Simulation summary

At the PBEsol level, trigonal RbCrTeO6 (space group No. 149) shows a net magnetic moment μ of 0.11 μB per atom.